Simulation summary

We ran r2SCAN on an O atom (bonded to 1 Ga and 3 Zn; 3.27 Å from the defect) at interstitial H (charge -1; as a hydroxyl; nearest metals Zn at 2.4 Å, Ga at 2.6 Å, Zn at 2.6 Å, Ga at 2.6 Å and Zn at 3.0 Å) in non-crystalline Ga-Zn oxide of metal composition Ga:Zn = 1:2 (remark: not checked against measurements; a learned potential made the glass; metals trap two of the electrons, and in HSE06 such forms are almost never as stable as charge +1; without the cell's charged background, about 0.2 eV higher per unit of positive charge; with the core hole its sign may differ) and found that its O 1s binding energy shift without final-state effects, relative to the O average in the defect-free film is -0.27 eV and its initial-state O 1s core-level binding energy shift relative to the same atom in the defect-free structure is -0.09 eV.
When a cadmium-on-gallium substitution in beta-gallium sesquioxide (charge +1, spin 1, on the Ga site with 6 O at a mean 2.00 Å, about Cs symmetry, nucleus: Ga with 4 O at 1.82 to 1.89 Å, 3.33 Å from the atom with the most spin) is calculated with PBEsol on HSE06 geometries, the nuclear quadrupole coupling constant (NQCC) of gallium-69 is 20.9 MHz and the Voronoi spin population of the atom is 0.000 electrons.